Simulation summary

GaBN₂ (#156); DSH; calculated min. direct gap: 5.231 eV